First-principles data

According to HSE06, the (001) surface of Ta2Pd (space group Fmmm) (12.8 Å film) has a calculated energy band gap of 0.00 eV.

According to HISS, a (001) surface slab of LaPtGa2 (around 9 Å in thickness, indices relative to the ordered structure's axes, outermost Ga exchanged for Al) has a calculated energy band gap of 0.00 eV.

According to r²SCAN, CsAsS3 (space group Immm) has a calculated energy band gap of 1.74 eV.

According to PBEsol, PdCuAg3Au3 (space group C2) (remark: doubtful: it relaxed to a cell whose proportions differ from the given one's by over 8%) has a calculated energy band gap of 0.00 eV.